Calculations on an In atom (bonded to 6 O; 3.71 Å from the defect) at an O vacancy holding one H (charge +1; as H on metal; the missing O was bonded to 1 In and 2 Zn; nearest metals Zn at 1.5 Å, Zn at 1.6 Å, In at 2.5 Å, Ga at 2.9 Å and Zn at 3.4 Å) in amorphous InGaZnO4 of low density (5.53 g/cm³) with r2SCAN meta-GGA (remark: not checked against measurements; a learned potential made the glass; without the cell's charged background, about 0.2 eV higher per unit of positive charge; with the core hole its sign may differ) yield an initial-state In 1s binding-energy shift (relative to its element's mean in the defect-free film) of -0.04 eV and an initial-state In 1s binding-energy shift (relative to the same atom without the defect) of -0.04 eV.